Simulation summary

AgCd2AlTe4 (space group I-42m), Sn on Te's site; the study of a defect (r²SCAN+rVV10, against HSE06's band edges); mid-gap defect formation energy in the most favourable chemical-potential limit: 2.55 eV